Calculated properties

- purple plague (AuAl2) (Fm-3m): DFT-PBE elastic constant C44 49.55 GPa
- aluminum yttrium lutetium oxide AlYLu2O6 (R32, no. 155): MACE-MPA-0 (machine-learned potential) elastic constant C44 32.63 GPa
- SnGe3Si8 (P3m1, no. 156): MACE-MPA-0 (machine-learned potential) elastic constant C44 35.38 GPa, Poisson's ratio (Hill average) 0.269, Vickers hardness (empirical estimate) 6.196 GPa, longitudinal speed of sound in a polycrystal 6.109 km/s, transverse speed of sound in a polycrystal 3.432 km/s, elastic Debye temperature 404.0 K
- SbMnO3 (P63/mmc): SevenNet-l3i5 (machine-learned potential) elastic constant C44 68.46 GPa
- HfTeF2 (P4/mmm, no. 123): PET-MAD-S 1.6 (machine-learned potential) elastic constant C44 22.34 GPa, Poisson's ratio (Hill average) 0.294, longitudinal speed of sound in a polycrystal 4.727 km/s, transverse speed of sound in a polycrystal 2.552 km/s, elastic Debye temperature 294.1 K
- Fe2CoNi (I4/mmm): EAM (force field) elastic constant C44 97.00 GPa, Poisson's ratio (Hill average) 0.354, longitudinal speed of sound in a polycrystal 4.893 km/s, transverse speed of sound in a polycrystal 2.327 km/s, elastic Debye temperature 346.6 K
- Hg2PBr (R3m, no. 160): SevenNet-l3i5 (machine-learned potential) elastic constant C44 1.41 GPa
- Cu2NF (P-4m2, no. 115): PET-MAD-S 1.6 (machine-learned potential) elastic constant C44 3.33 GPa
- intermetallic Co3Pt4Sn4 (P3m1, no. 156): SevenNet-0 (machine-learned potential) elastic constant C44 9.44 GPa, Poisson's ratio (Hill average) 0.471
- CsCl-type CaHg (Pm-3m, no. 221): PBE+D3 elastic constant C44 28.24 GPa, Poisson's ratio (Hill average) 0.256, longitudinal speed of sound in a polycrystal 3.029 km/s, transverse speed of sound in a polycrystal 1.735 km/s, elastic Debye temperature 192.8 K
- hcp Ir (P63/mmc): PET-MAD-S 1.6 (machine-learned potential) elastic constant C44 99.82 GPa
- indium gallium phosphide InGa4P5 (I-4m2, no. 119): PET-OMAD-S+D3(BJ) (machine-learned potential) elastic constant C44 53.21 GPa, Poisson's ratio (Hill average) 0.285, Vickers hardness (empirical estimate) 6.161 GPa, longitudinal speed of sound in a polycrystal 5.527 km/s, transverse speed of sound in a polycrystal 3.032 km/s, elastic Debye temperature 367.6 K
- Co2Cu3 (R-3m): EAM (force field) elastic constant C44 48.33 GPa, Poisson's ratio (Hill average) 0.312, longitudinal speed of sound in a polycrystal 4.888 km/s, transverse speed of sound in a polycrystal 2.555 km/s, elastic Debye temperature 376.6 K
- HfZr3N4 (P4/mmm): PET-MAD-S 1.6 (machine-learned potential) elastic constant C44 97.71 GPa
- CsCl-type PdIn: DFT-PBE elastic constant C44 42.70 GPa, Poisson's ratio (Hill average) 0.392, longitudinal speed of sound in a polycrystal 3.814 km/s, transverse speed of sound in a polycrystal 1.605 km/s, elastic Debye temperature 205.2 K
- zirconium niobium molybdenum nitride ZrNb2MoN4 (P-3m1, no. 164): PET-OMAD-S (machine-learned potential) elastic constant C44 180.4 GPa, Poisson's ratio (Hill average) 0.263, longitudinal speed of sound in a polycrystal 7.863 km/s, transverse speed of sound in a polycrystal 4.457 km/s, elastic Debye temperature 668.1 K